Calculated properties

* TaN (tantalum nitride) [No. 225], (111) face, 17.8 Å slab, cut between atomic planes 1.27 Å apart, with Ta outermost on one side and N on the other, reconstructed in a cell of 3.11 × 5.38 Å, on the side cut with N outermost, for the N atom 0.10 Å below the outermost atom: r2SCAN meta-GGA (remark: in r2SCAN the structure is unstable, or nearly so, even before it's strained; may depend on the slab's thickness; the slab may have begun to change phase, so it may depend on the thickness; the clean faces are a reconstruction, which may need heat to form; the slab has begun to turn into another phase) net Bader charge -1.47 e, minimum N-Ta distance 1.973 Å